Calculated properties

* monoclinic HfO2 (P2_1/c, No. 14), Si(Hf)–Nb(Hf): HSE06 net spin moment (charge +2) 1 μB, net spin moment (charge +1) 0 μB, net spin moment (charge 0) 1 μB, net spin moment (charge -1) 2 μB, net spin moment (charge -2) 1 μB, net spin moment (charge -3) 2 μB